First-principles data

ZnTe:As (N_As = 10^18 cm⁻³, T_growth = 600 °C, anion share = 0.2)
functional: VASP (PBEsol)
log10 p (cm^-3): 17.87
solid solubility as log10(atoms/cm³): 20.01
dopant supersaturation: -0.734 eV